Relaxed structures from a DFT study of an O vacancy near the interface of nitrided SiO2 on the polar faces of 4H-SiC

They can include metastable forms and reference structures, such as a clean host or a free molecule. Learned potentials proposed many of the starting structures, and made any amorphous part.

A reaction's end (C83H5N13O62Si122), relaxed in r2SCAN:
285
Lattice="11.0972 0 0 -0.4268 11.089 0 -0.4669 -0.38 26.8402" pbc="T T T"
C 7.983 0.677 0.532
C 6.271 6.479 0.525
C 2.023 2.036 0.715
C 3.244 7.264 0.703
C 0.193 7.931 0.695
C 10.132 2.919 0.781
N 8.348 8.762 0.844
N 4.994 1.353 0.916
N 7.083 3.581 0.937
C 1.194 5.036 0.855
N 5.393 9.545 0.856
N 2.434 10.223 0.939
N 10.53 10.948 0.886
N 4.167 4.257 0.975
N 9.233 5.788 0.968
Si 5.016 7.805 1.201
Si 7.085 9.98 1.235
Si 9.726 1.112 1.3
Si 6.664 1.862 1.343
Si 7.974 7.026 1.263
Si 1.974 8.529 1.349
Si 10.021 9.263 1.284
Si 1.565 0.3 1.353
Si 3.745 2.565 1.366
Si 0.761 3.31 1.422
Si 8.795 4.113 1.431
Si 5.81 4.801 1.378
Si 2.919 5.495 1.423
Si 4.126 10.726 1.353
Si -0.179 6.23 1.454
C 1.561 0.359 3.244
C 9.671 1.118 3.203
C 6.699 1.843 3.227
C 7.94 7.031 3.191
C 4.969 7.756 3.155
C 1.969 8.484 3.237
C 10.101 9.223 3.195
C 7.114 10.013 3.166
C 4.126 10.716 3.24
C 3.699 2.572 3.257
C 0.732 3.316 3.287
C 8.816 4.068 3.286
C 5.842 4.823 3.253
C 2.861 5.545 3.289
C -0.143 6.267 3.303
Si 6.675 8.273 3.817
Si 3.697 8.985 3.847
Si 8.819 10.47 3.833
Si 6.261 0.122 3.864
Si 3.272 0.85 3.886
Si 0.287 1.587 3.879
Si 8.395 2.334 3.88
Si 5.412 3.082 3.874
Si 2.44 3.813 3.909
Si 10.534 4.544 3.914
Si 7.537 5.321 3.886
Si 4.567 6.056 3.879
Si 1.569 6.771 3.901
Si 9.651 7.517 3.862
Si 0.699 9.721 3.869
C 6.681 8.268 5.741
C 8.821 10.469 5.741
C 6.262 0.127 5.767
C 3.276 0.859 5.78
C 0.286 1.594 5.771
C 8.399 2.339 5.772
C 5.421 3.086 5.768
C 2.434 3.821 5.791
C 10.534 4.555 5.792
C 7.542 5.314 5.775
C 4.567 6.051 5.773
C 1.57 6.777 5.79
C 9.664 7.522 5.762
C 3.698 8.99 5.76
C 0.709 9.724 5.766
Si 1.567 0.358 6.392
Si 9.676 1.098 6.385
Si 6.693 1.85 6.402
Si 3.716 2.589 6.4
Si 0.722 3.323 6.401
Si 8.817 4.075 6.392
Si 5.839 4.815 6.404
Si 2.863 5.552 6.404
Si -0.147 6.294 6.395
Si 7.961 7.039 6.397
Si 4.983 7.772 6.4
Si 1.994 8.501 6.41
Si 10.099 9.243 6.394
Si 7.114 9.984 6.388
Si 4.128 10.716 6.401
C 1.574 0.358 8.274
C 9.678 1.097 8.266
C 6.694 1.856 8.296
C 3.724 2.597 8.282
C 0.725 3.331 8.283
C 8.815 4.083 8.268
C 5.837 4.815 8.298
C 2.868 5.556 8.286
C -0.146 6.303 8.276
C 7.969 7.038 8.297
C 4.983 7.771 8.298
C 1.995 8.505 8.313
C 10.106 9.251 8.294
C 7.114 9.986 8.288
C 4.129 10.72 8.302
Si -0.128 -0.113 8.927
Si 7.974 0.622 8.925
Si 4.987 1.36 8.933
Si 2.025 2.074 8.883
Si 10.082 2.833 8.86
Si 7.119 3.587 8.927
Si 4.135 4.322 8.941
Si 1.153 5.091 8.883
Si 9.256 5.801 8.923
Si 6.262 6.541 8.935
Si 3.278 7.274 8.949
Si 0.281 8.016 8.943
Si 8.4 8.766 8.931
Si 5.41 9.489 8.939
Si 2.42 10.229 8.949
C 2.038 2.068 10.747
C 10.079 2.835 10.712
C 1.158 5.107 10.748
C -0.117 -0.098 10.836
C 7.978 0.632 10.827
C 4.984 1.365 10.833
C 7.129 3.596 10.826
C 9.264 5.801 10.83
C 6.268 6.544 10.836
C 8.405 8.779 10.829
C 5.405 9.484 10.845
C 4.139 4.327 10.856
C 3.272 7.269 10.861
C 0.272 8.017 10.857
C 2.417 10.228 10.865
Si 0.725 3.334 11.152
Si 9.701 1.143 11.434
Si 6.691 1.872 11.444
Si 8.858 4.064 11.435
Si 7.983 7.048 11.437
Si 1.584 0.395 11.502
Si 3.698 2.599 11.466
Si 5.859 4.822 11.481
Si 2.838 5.541 11.493
Si -0.127 6.277 11.489
Si 4.979 7.751 11.493
Si 1.978 8.494 11.49
Si 10.11 9.281 11.476
Si 7.111 10 11.457
Si 4.133 10.727 11.467
C 0.731 3.332 12.878
C 9.72 1.174 13.336
C 6.678 1.889 13.318
C 7.996 7.063 13.305
C 7.103 10.014 13.349
C 3.685 2.615 13.382
C 8.897 4.054 13.356
C 5.903 4.837 13.402
C 2.822 5.507 13.441
C 4.964 7.727 13.418
C 1.964 8.488 13.379
C 10.108 9.318 13.389
C 4.132 10.718 13.364
C 1.59 0.422 13.5
C -0.13 6.257 13.452
Si 0.353 1.842 13.903
Si 8.402 2.364 13.928
Si 2.208 3.739 13.898
Si -0.379 4.386 13.904
Si 7.664 5.336 13.933
Si 3.68 8.988 13.936
Si 6.249 0.168 13.964
Si 3.332 0.894 14.027
Si 5.418 3.135 14.004
Si 9.675 7.59 13.963
Si 6.695 8.267 13.977
Si 8.798 10.56 13.953
Si 4.551 5.97 14.067
Si 1.565 6.738 14.103
Si 0.715 9.75 14.075
C 0.726 3.302 15.2
O 7.976 5.459 15.547
H 6.708 8.257 15.458
O 8.389 2.205 15.57
O 3.49 8.953 15.562
O 8.547 10.751 15.591
N 6.298 0.428 15.713
O 3.642 0.985 15.657
O 4.565 5.7 15.714
N 9.515 7.786 15.678
N 5.373 3.124 15.771
N 0.738 9.445 15.825
N 1.639 6.814 15.892
Si 7.923 0.773 16.21
Si 5.058 1.488 16.328
H 0.708 3.277 16.29
Si 2.137 8.462 16.31
Si 9.013 6.325 16.44
O 10.385 5.457 16.724
Si -0.619 8.796 16.709
Si 5.034 4.522 16.756
Si 0.621 6.284 17.22
O 6.16 5.2 17.724
O 0.03 7.715 17.748
O 7.922 0.908 17.79
O 8.273 6.775 17.775
O 2.589 8.483 17.84
O 9.769 9.728 17.83
O 3.957 3.973 17.884
O 4.929 1.562 17.953
Si 6.921 6.366 18.543
O 1.153 5.696 18.662
O 6.022 7.707 18.698
O 0.377 0.654 18.815
Si 4.051 2.645 18.825
O 2.576 2.039 19.065
Si 10.066 10.506 19.213
Si 7.669 0.434 19.306
Si 2.518 8.887 19.388
O 6.096 10.367 19.364
O 2.168 10.464 19.452
Si 1.783 0.766 19.619
O 9.082 -0.142 19.796
Si 5.597 8.857 19.756
O 7.476 5.836 19.958
O 4.008 8.777 19.992
Si 0.722 6.419 20.096
O 1.477 7.878 20.124
O 7.448 1.785 20.173
O 4.681 2.899 20.296
O 10.179 6.282 20.254
O -0.339 9.816 20.547
Si 8.82 5.563 20.825
O 8.983 3.934 20.891
O 1.42 0.875 21.21
O 6.283 8.46 21.161
Si 7.991 2.744 21.373
O 1.293 5.705 21.442
Si 5.189 2.691 21.82
Si 0.238 10.654 21.839
O 6.639 3.416 22.003
O 7.564 10.548 22.099
O 5.457 1.124 22.172
O 8.473 6.102 22.301
O 8.752 1.879 22.52
Si 6.665 9.27 22.489
O 10.54 -0.013 22.783
O 1.294 9.883 22.801
O 4.153 3.241 22.918
Si 9.001 0.344 22.987
Si 1.418 5.824 23.049
O 5.353 9.825 23.253
O 7.539 8.323 23.42
Si 5.301 0.252 23.528
O 2.531 6.915 23.501
O 1.921 4.403 23.607
Si 7.721 6.735 23.572
O 3.74 0.231 23.845
O 0 6.175 23.754
O 6.314 6.058 23.924
Si 3.279 3.755 24.182
Si 2.08 10.337 24.157
O 8.628 -0.026 24.541
H 6.834 3.901 24.624
O 6.161 0.888 24.777
O 8.684 6.587 24.844
Si 3.088 7.511 24.901
O 2.657 9.062 24.933
O 4.184 4.793 25.021
O 1.552 0.131 25.115
O 2.705 2.551 25.118
Si 10.172 6.061 25.081
O -0.009 2.16 25.197
O 4.655 7.318 25.188
O 8.316 2.316 25.332
Si 5.452 5.827 25.334
O 9.983 4.462 25.402
Si 7.626 0.815 25.506
O 6.639 4.343 25.46
Si 1.469 1.65 25.677
Si 9.775 2.903 25.802
O 2.377 6.729 26.15
O -0.284 7.143 26.133
H 6.636 3.688 26.227
H 0.784 4.663 26.605

A reaction's end (C83H5N13O62Si122), relaxed in r2SCAN:
285
Lattice="11.0972 0 0 -0.4268 11.089 0 -0.4669 -0.38 26.8402" pbc="T T T"
C 7.971 0.704 0.556
C 2.023 2.055 0.701
C 3.285 7.285 0.737
C 0.178 7.948 0.682
C 10.12 2.94 0.8
N 4.995 1.385 0.927
C 1.202 5.065 0.873
C 6.304 6.603 0.882
N 8.36 8.798 0.901
N 5.39 9.57 0.897
N 2.441 10.249 0.947
N 10.534 10.975 0.907
N 7.071 3.631 0.959
N 4.186 4.305 0.965
N 9.227 5.834 1.008
Si 9.719 1.138 1.319
Si 1.98 8.549 1.331
Si 10.031 9.294 1.307
Si 7.088 10.013 1.274
Si 1.569 0.326 1.37
Si 6.665 1.911 1.358
Si 3.749 2.6 1.36
Si 0.757 3.334 1.421
Si 8.771 4.147 1.432
Si 5.827 4.832 1.44
Si 2.928 5.523 1.446
Si 8.022 7.092 1.425
Si 5.009 7.869 1.366
Si 4.126 10.763 1.376
Si -0.177 6.255 1.469
C 9.672 1.141 3.221
C 6.699 1.871 3.246
C 1.976 8.505 3.235
C 10.114 9.248 3.22
C 7.116 10.039 3.201
C 1.568 0.387 3.257
C 3.701 2.605 3.259
C 0.736 3.339 3.292
C 8.818 4.096 3.299
C 5.843 4.847 3.307
C 2.87 5.569 3.311
C -0.132 6.295 3.321
C 7.977 7.072 3.3
C 4.963 7.803 3.259
C 4.127 10.748 3.263
Si 6.264 0.152 3.887
Si 3.276 0.884 3.898
Si 0.289 1.613 3.889
Si 8.397 2.362 3.894
Si 5.415 3.106 3.901
Si 2.441 3.837 3.92
Si 10.537 4.568 3.923
Si 7.548 5.342 3.929
Si 4.568 6.078 3.926
Si 1.578 6.795 3.915
Si 9.681 7.548 3.919
Si 6.687 8.309 3.884
Si 3.687 9.025 3.892
Si 0.709 9.746 3.881
Si 8.826 10.495 3.856
C 6.266 0.148 5.788
C 3.281 0.885 5.792
C 0.291 1.615 5.781
C 8.403 2.36 5.787
C 5.423 3.104 5.791
C 2.438 3.841 5.803
C 10.54 4.576 5.804
C 7.549 5.333 5.81
C 4.571 6.071 5.808
C 1.579 6.8 5.806
C 9.682 7.546 5.804
C 6.688 8.292 5.788
C 3.695 9.018 5.794
C 0.717 9.745 5.779
C 8.828 10.488 5.763
Si 1.573 0.379 6.402
Si 9.681 1.118 6.398
Si 6.698 1.87 6.42
Si 3.719 2.61 6.415
Si 0.727 3.342 6.412
Si 8.826 4.092 6.411
Si 5.844 4.832 6.428
Si 2.866 5.571 6.422
Si -0.136 6.311 6.417
Si 7.973 7.058 6.426
Si 4.984 7.795 6.427
Si 1.996 8.523 6.432
Si 10.11 9.267 6.418
Si 7.121 10.009 6.414
Si 4.131 10.742 6.421
C 1.578 0.373 8.283
C 9.684 1.113 8.278
C 6.701 1.871 8.31
C 3.728 2.612 8.294
C 0.73 3.344 8.293
C 8.823 4.096 8.284
C 5.843 4.829 8.316
C 2.871 5.57 8.301
C -0.139 6.315 8.294
C 7.976 7.052 8.319
C 4.987 7.786 8.318
C 1.998 8.519 8.329
C 10.113 9.268 8.312
C 7.122 10.004 8.308
C 4.134 10.737 8.317
Si -0.122 -0.097 8.939
Si 7.982 0.638 8.939
Si 4.993 1.376 8.943
Si 2.029 2.087 8.891
Si 10.088 2.845 8.873
Si 7.127 3.601 8.941
Si 1.158 5.102 8.896
Si 9.263 5.812 8.939
Si 8.407 8.78 8.946
Si 4.14 4.335 8.952
Si 6.268 6.554 8.95
Si 3.282 7.287 8.962
Si 0.285 8.029 8.958
Si 5.415 9.504 8.951
Si 2.424 10.244 8.958
C 10.083 2.842 10.723
C -0.113 -0.09 10.845
C 7.986 0.64 10.837
C 4.991 1.374 10.838
C 2.042 2.076 10.752
C 7.136 3.604 10.836
C 1.162 5.113 10.758
C 9.269 5.807 10.842
C 6.274 6.551 10.846
C 8.413 8.785 10.84
C 4.145 4.336 10.86
C 3.277 7.277 10.868
C 0.276 8.025 10.867
C 5.413 9.491 10.851
C 2.421 10.237 10.868
Si 0.729 3.341 11.16
Si 9.707 1.15 11.446
Si 6.699 1.879 11.448
Si 8.864 4.07 11.447
Si 7.989 7.054 11.447
Si 1.586 0.402 11.505
Si 3.702 2.608 11.465
Si 5.864 4.828 11.486
Si 2.843 5.547 11.494
Si -0.123 6.283 11.496
Si 4.985 7.757 11.499
Si 1.983 8.503 11.491
Si 10.116 9.288 11.485
Si 7.119 10.005 11.462
Si 4.139 10.733 11.464
C 0.733 3.334 12.885
C 9.725 1.176 13.347
C 6.685 1.888 13.316
C 8 7.064 13.312
C 7.114 10.012 13.349
C 3.688 2.617 13.373
C 8.901 4.055 13.368
C 5.905 4.836 13.402
C 2.825 5.508 13.429
C 4.97 7.726 13.421
C 1.971 8.493 13.374
C 10.114 9.319 13.396
C 4.14 10.718 13.351
C 1.59 0.422 13.494
C -0.127 6.259 13.451
Si 6.26 0.162 13.948
Si 0.359 1.844 13.909
Si 8.406 2.363 13.939
Si 2.214 3.742 13.897
Si -0.373 4.389 13.912
Si 7.664 5.336 13.936
Si 3.688 8.99 13.93
Si 3.332 0.891 13.999
Si 5.423 3.13 13.994
Si 9.68 7.59 13.968
Si 6.7 8.268 13.981
Si 8.806 10.559 13.96
Si 4.55 5.965 14.062
Si 1.572 6.741 14.081
Si 0.723 9.75 14.077
C 0.738 3.305 15.206
H 6.711 8.262 15.463
O 3.631 0.963 15.622
O 8.385 2.194 15.581
O 7.96 5.46 15.55
O 3.501 8.955 15.554
O 8.556 10.742 15.598
N 6.306 0.402 15.693
O 4.54 5.67 15.702
N 9.516 7.787 15.682
N 5.376 3.095 15.755
N 0.752 9.436 15.826
N 1.649 6.806 15.855
Si 7.922 0.756 16.212
Si 5.053 1.449 16.28
H 0.725 3.28 16.296
Si 2.152 8.446 16.296
Si 8.996 6.33 16.442
Si 5.006 4.485 16.736
O 10.369 5.453 16.705
Si -0.6 8.781 16.709
Si 0.635 6.256 17.165
O 6.112 5.177 17.713
O 0.057 7.683 17.724
O 7.913 0.875 17.794
O 3.916 3.901 17.832
O 8.218 6.784 17.754
O 2.63 8.424 17.819
O 9.802 9.7 17.845
O 4.876 1.464 17.887
Si 6.869 6.351 18.521
O 1.226 5.655 18.573
Si 4.001 2.549 18.736
O 5.955 7.678 18.706
O 0.277 0.66 18.908
O 2.518 1.986 19.035
Si 7.629 0.376 19.299
O 6.019 10.348 19.331
Si 10.023 10.454 19.254
Si 2.487 8.849 19.356
O 2.079 10.413 19.366
Si 1.732 0.723 19.625
Si 5.544 8.843 19.758
O 8.569 10.795 19.796
O 7.438 5.798 19.922
O 10.17 6.133 19.977
Si 0.704 6.366 19.98
O 3.955 8.773 20.021
O 4.742 2.722 20.148
O 1.439 7.832 20.069
O 7.443 1.714 20.185
O -0.374 9.772 20.59
Si 8.836 5.518 20.69
O 8.868 3.901 20.919
O 1.46 0.791 21.236
O 6.264 8.47 21.151
Si 7.896 2.694 21.405
O 1.171 5.685 21.374
Si 5.097 2.442 21.689
Si 0.225 10.605 21.874
O 6.476 3.258 22
O 5.442 0.91 22.121
O 8.747 6.263 22.108
O 7.556 10.523 22.153
O 8.703 1.866 22.548
O 3.771 2.8 22.531
Si 6.67 9.228 22.503
O 10.532 0 22.799
O 1.255 9.803 22.845
Si 8.988 0.341 23.025
Si 1.284 5.715 22.981
O 6.36 5.927 23.158
Si 7.796 6.671 23.325
O 5.37 9.711 23.332
O 1.675 4.204 23.384
O 7.556 8.256 23.396
Si 5.296 0.14 23.543
O 2.453 6.719 23.486
Si 3.036 3.463 23.796
O -0.065 6.128 23.761
O 3.738 0.119 23.884
Si 2.083 10.218 24.19
O 4.127 4.536 24.291
Si 5.385 5.525 24.386
O 8.63 -0.008 24.586
O 8.58 6.404 24.703
O 6.14 0.841 24.763
O 4.725 6.979 24.811
Si 3.131 7.339 24.815
O 2.73 8.904 24.872
O 2.585 2.442 24.968
Si 10.089 6.013 25.074
O 1.553 0.005 25.169
O -0.09 2.044 25.213
O 8.252 2.343 25.364
O 10.008 4.423 25.447
O 6.441 4.792 25.36
Si 7.594 0.836 25.519
Si 1.406 1.555 25.662
Si 9.731 2.87 25.816
H 6.267 3.994 25.874
O -0.377 7.134 26.112
O 2.556 6.635 26.164
H 0.79 4.697 26.623
H 5.89 6.247 26.643

A reaction's end (C83H5N13O62Si122), relaxed in r2SCAN:
285
Lattice="11.0972 0 0 -0.4268 11.089 0 -0.4669 -0.38 26.8402" pbc="T T T"
C 7.987 0.692 0.549
C 6.242 6.524 0.557
C 1.988 2.064 0.708
C 3.252 7.304 0.709
C 0.206 7.956 0.697
C 10.097 2.955 0.761
C 1.175 5.063 0.842
N 8.338 8.789 0.845
N 4.987 1.398 0.877
N 7.064 3.619 0.92
N 5.384 9.57 0.869
N 2.425 10.257 0.94
N 10.52 10.975 0.887
N 4.147 4.283 0.967
N 9.21 5.827 0.962
Si 7.081 10.009 1.249
Si 9.717 1.143 1.303
Si 6.672 1.907 1.337
Si 7.969 7.065 1.277
Si 4.998 7.848 1.267
Si 10.018 9.289 1.271
Si 4.115 10.757 1.347
Si 1.55 0.331 1.352
Si 3.714 2.597 1.36
Si 0.73 3.338 1.408
Si 8.754 4.142 1.406
Si 5.802 4.808 1.358
Si 2.902 5.524 1.413
Si -0.195 6.258 1.449
Si 1.97 8.562 1.354
C 1.552 0.383 3.243
C 9.665 1.144 3.204
C 6.689 1.866 3.221
C 3.687 2.594 3.249
C 5.828 4.848 3.243
C 7.928 7.057 3.196
C 4.963 7.785 3.183
C 1.967 8.509 3.239
C 10.096 9.243 3.188
C 7.107 10.034 3.174
C 4.12 10.748 3.235
C 0.716 3.34 3.277
C 8.802 4.094 3.273
C 2.849 5.57 3.281
C -0.154 6.29 3.299
Si 6.672 8.299 3.834
Si 8.815 10.493 3.832
Si 6.255 0.148 3.864
Si 3.262 0.874 3.885
Si 0.279 1.612 3.878
Si 8.386 2.362 3.874
Si 5.403 3.106 3.868
Si 2.425 3.836 3.9
Si 10.518 4.566 3.907
Si 7.524 5.341 3.882
Si 4.555 6.073 3.881
Si 1.559 6.794 3.898
Si 9.644 7.539 3.862
Si 3.687 9.017 3.857
Si 0.692 9.745 3.868
C 6.676 8.287 5.749
C 8.816 10.487 5.74
C 6.256 0.146 5.767
C 3.27 0.878 5.779
C 0.281 1.614 5.77
C 8.392 2.358 5.768
C 5.413 3.105 5.763
C 2.426 3.839 5.784
C 10.526 4.573 5.787
C 7.534 5.332 5.773
C 4.558 6.069 5.773
C 1.563 6.796 5.788
C 9.658 7.54 5.761
C 3.692 9.012 5.765
C 0.703 9.742 5.766
Si 1.561 0.375 6.392
Si 9.67 1.116 6.383
Si 6.687 1.869 6.4
Si 3.709 2.608 6.397
Si 0.715 3.341 6.399
Si 8.81 4.092 6.39
Si 5.832 4.832 6.403
Si 2.855 5.569 6.403
Si -0.154 6.31 6.394
Si 7.956 7.055 6.4
Si 4.976 7.789 6.403
Si 1.987 8.519 6.412
Si 10.093 9.26 6.395
Si 7.109 10.003 6.39
Si 4.123 10.736 6.404
C 1.57 0.37 8.274
C 9.674 1.11 8.264
C 6.69 1.869 8.293
C 3.719 2.61 8.28
C 0.721 3.344 8.281
C 8.811 4.096 8.267
C 5.833 4.828 8.297
C 2.863 5.569 8.285
C -0.15 6.316 8.275
C 7.965 7.05 8.298
C 4.978 7.783 8.3
C 1.991 8.517 8.314
C 10.102 9.263 8.294
C 7.111 9.999 8.289
C 4.125 10.733 8.304
Si -0.131 -0.101 8.927
Si 7.971 0.635 8.925
Si 4.983 1.372 8.934
Si 2.021 2.085 8.882
Si 10.079 2.845 8.859
Si 7.116 3.599 8.927
Si 4.13 4.334 8.942
Si 1.149 5.103 8.885
Si 9.253 5.811 8.924
Si 6.258 6.552 8.937
Si 0.278 8.027 8.945
Si 8.397 8.777 8.932
Si 5.406 9.501 8.94
Si 3.274 7.285 8.951
Si 2.417 10.24 8.952
C 2.037 2.074 10.746
C 10.078 2.842 10.71
C -0.118 -0.093 10.836
C 7.978 0.639 10.825
C 4.983 1.371 10.832
C 7.128 3.603 10.825
C 1.157 5.113 10.75
C 9.263 5.807 10.83
C 6.266 6.551 10.836
C 8.405 8.785 10.83
C 5.405 9.49 10.845
C 4.138 4.334 10.856
C 3.271 7.276 10.864
C 0.271 8.023 10.859
C 2.416 10.233 10.868
Si 0.724 3.34 11.153
Si 9.7 1.149 11.433
Si 6.691 1.878 11.443
Si 8.857 4.07 11.435
Si 7.982 7.054 11.439
Si 1.583 0.399 11.505
Si 3.696 2.605 11.466
Si 5.858 4.828 11.481
Si 2.838 5.547 11.498
Si -0.128 6.282 11.492
Si 4.978 7.757 11.497
Si 1.976 8.499 11.496
Si 10.111 9.285 11.478
Si 7.111 10.005 11.456
Si 4.133 10.732 11.47
C 0.732 3.333 12.878
C 9.722 1.175 13.332
C 6.68 1.889 13.315
C 7.996 7.064 13.307
C 7.108 10.015 13.346
C 3.686 2.615 13.38
C 8.898 4.054 13.355
C 5.904 4.838 13.399
C 2.825 5.508 13.448
C 4.965 7.728 13.423
C 1.964 8.487 13.386
C 10.111 9.316 13.392
C 4.135 10.717 13.366
C 1.591 0.421 13.505
C -0.131 6.257 13.454
Si 0.355 1.842 13.903
Si 8.404 2.364 13.928
Si 2.209 3.738 13.9
Si -0.377 4.385 13.906
Si 7.665 5.336 13.932
Si 3.68 8.987 13.944
Si 8.804 10.559 13.948
Si 6.256 0.167 13.962
Si 3.336 0.894 14.027
Si 5.421 3.135 13.998
Si 9.675 7.589 13.97
Si 6.697 8.27 13.978
Si 4.557 5.969 14.074
Si 1.563 6.733 14.112
Si 0.716 9.747 14.087
C 0.727 3.299 15.2
O 7.977 5.454 15.546
H 6.712 8.264 15.459
O 8.398 2.199 15.569
O 3.487 8.947 15.57
O 8.564 10.744 15.585
N 6.315 0.42 15.711
O 3.654 0.981 15.655
O 4.591 5.697 15.722
N 9.513 7.776 15.686
N 5.385 3.115 15.76
N 0.739 9.431 15.838
N 1.635 6.797 15.901
Si 7.941 0.763 16.207
Si 5.074 1.481 16.319
H 0.709 3.274 16.289
Si 2.137 8.44 16.319
Si 9.02 6.309 16.444
O 10.393 5.441 16.719
Si -0.621 8.783 16.722
Si 5.051 4.505 16.755
Si 0.619 6.268 17.242
O 6.196 5.131 17.737
O 7.976 0.878 17.788
O 8.299 6.73 17.796
O 0.026 7.7 17.761
O 2.593 8.414 17.848
O 9.758 9.707 17.845
O 4.958 1.556 17.942
O 3.954 3.959 17.863
Si 6.947 6.306 18.558
O 6.012 7.632 18.643
O 1.117 5.667 18.693
O 0.352 0.631 18.828
Si 4.051 2.626 18.801
O 2.579 1.991 18.991
Si 10.053 10.475 19.236
Si 7.669 0.383 19.287
O 6.087 10.323 19.29
Si 2.522 8.836 19.392
O 2.156 10.414 19.411
Si 1.791 0.731 19.578
Si 5.609 8.805 19.688
O 9.053 -0.221 19.84
O 7.509 5.791 19.981
O 4.024 8.736 19.976
O 1.484 7.833 20.149
O 7.427 1.715 20.169
Si 0.737 6.362 20.158
O 4.662 2.877 20.271
O 10.193 6.213 20.397
O -0.315 9.799 20.557
O 8.995 3.842 20.929
Si 8.81 5.472 20.901
O 6.384 8.4 21.038
O 1.478 0.863 21.174
Si 7.965 2.663 21.384
O 1.38 5.645 21.471
Si 5.164 2.745 21.809
Si 0.289 10.659 21.822
O 6.637 3.421 21.943
O 5.427 1.19 22.217
O 7.668 10.277 22.318
O 8.366 5.932 22.395
O 8.648 1.734 22.53
Si 6.567 9.113 22.456
O 10.6 0.024 22.753
O 4.117 3.431 22.806
O 1.351 9.912 22.796
O 5.173 9.771 22.937
Si 9.054 0.249 23.053
Si 1.531 5.799 23.081
Si 5.307 0.18 23.464
O 2.572 6.991 23.472
O 7.026 7.994 23.483
Si 7.709 6.57 23.716
O 2.074 4.467 23.757
O 0.093 6.139 23.757
O 3.78 0.257 23.936
Si 2.079 10.392 24.174
Si 3.456 3.735 24.276
O 6.629 5.648 24.517
O 8.87 -0.012 24.66
O 6.332 0.45 24.711
O 8.876 6.871 24.764
Si 3.109 7.59 24.868
O 5.063 2.622 24.988
O 2.626 9.114 24.972
O 1.504 0.182 25.085
O 2.653 2.577 25.142
O 4.23 4.923 25.12
Si 10.244 6.107 25.062
O 4.723 7.457 25.052
O -0.068 2.23 25.186
H 5.901 3.055 25.2
O 8.224 2.321 25.324
O 9.86 4.526 25.371
Si 7.71 0.741 25.514
Si 5.372 6.014 25.485
Si 1.406 1.699 25.662
H 4.833 2.023 25.717
Si 9.689 2.949 25.77
O 2.489 6.771 26.136
O -0.172 7.126 26.153
H 0.765 4.681 26.591
